Simulation summary

- LuPb2 (1 0 1) surface [I4/mmm, No. 139], d_slab = 10.9 Å: PBEsol+D3(BJ) (remark: doubtful) density of states within about 0.2 eV of the Fermi level 0.837 states/eV per atom